First-principles data

crystal, space group, theory, "near-Fermi-level density of states (DOS, window half-width ≈ 0.4 eV) [states/eV per atom]"
SnRh, "P3̄m1, trigonal", HSE06 hybrid DFT, 0.339